{"compound": "ZnCd2STe2", "space_group": "P3m1", "method": "PBEsol", "ΔH_f [eV atom⁻¹]": -0.37}
{"compound": "ordered Cd0.25Zn0.75O", "space_group": "P-4m2", "method": "MS1", "volume [A^3/atom]": 13.1}
{"compound": "ordered Sn0.125Si0.875", "space_group": "Cm", "method": "GFN1-xTB (tight binding)", "volume [A^3/atom]": 22.9}
{"compound": "MnSe2", "space_group": "P-3m1", "system": "constrained to the MnS2 lattice", "lab value": "MnSe2 (P-3m1): saturation moment per atom = 1.3 μB (monolayer, film, approximate, MBE-grown on GaSe-seeded GaAs)", "method": "HSE06", "net magnetization [μB per atom]": 1.01}
{"compound": "LiO2Sc", "space_group": "R-3m", "method": "RPA@r²SCAN", "ΔH_f [eV atom⁻¹]": -3.11}
{"compound": "HfSe3Te3Zr2", "space_group": "P3m1", "system": "external pressure of 3 GPa", "method": "LDA", "electronic DOS in a window of about ±0.2 eV centered on the Fermi energy [states/eV per atom]": 0.273}
{"compound": "TaW2C2", "space_group": "C2/m", "method": "PBEsol", "electronic DOS in a window of about ±0.4 eV centered on the Fermi energy [states/eV per atom]": 0.392, "highest Γ-point phonon frequency of the simulation cell [cm⁻¹]": 706.1}
{"compound": "Ge", "space_group": "Cmmm", "method": "SG4", "electronic DOS in a window of about ±0.4 eV centered on the Fermi energy [states/eV per atom]": 0.394, "highest Γ-point phonon frequency of the simulation cell [cm⁻¹]": 174.1}
{"compound": "AlGaSc6Si4", "space_group": "C2/m", "method": "HSE06", "volume [A^3/atom]": 18.6}
{"compound": "AgAuZn2", "space_group": "Fm-3m", "method": "HSEsol+SOC", "electronic DOS in a window of about ±0.2 eV centered on the Fermi energy [states/eV per atom]": 0.207, "⟨v_F⟩ [10⁵ m/s]": 16.08}
{"compound": "Mo2Se6Ti", "space_group": "P3m1", "system": "(0001) in-plane biaxial strain of -0.5%", "method": "rVV10", "remark": "without LO-TO splitting", "ω_max(Γ) [cm⁻¹]": 322}
{"compound": "CSn3", "space_group": "P-3m1", "method": "r2SCAN", "electronic DOS in a window of about ±0.2 eV centered on the Fermi energy [states/eV per atom]": 0.399}
{"compound": "Sc3Si2", "space_group": "P4/mbm", "method": "BEEF-vdW", "ΔH_f [eV atom⁻¹]": -0.71}
{"compound": "CdMgO4Zn2", "space_group": "I-4m2", "method": "MACE-MPA-0 (machine-learned potential)", "elastic stiffness coefficient c44 [GPa]": 71.93, "Poisson's ratio from the Hill-averaged bulk and shear moduli": 0.322, "speed of sound (longitudinal, polycrystalline) [km/s]": 6.051, "shear sound speed (polycrystalline) [km/s]": 3.104, "Debye temperature from elastic wave velocities [K]": 464.9}
{"compound": "In5N4P", "space_group": "R3m", "system": "-0.75% [0001] uniaxial strain", "method": "HSE06", "theoretical E_gap [eV]": 0.00}
{"compound": "H2Rb2S", "space_group": "C2/c", "method": "B1WC", "theoretical minimum direct band gap [eV]": 4.507}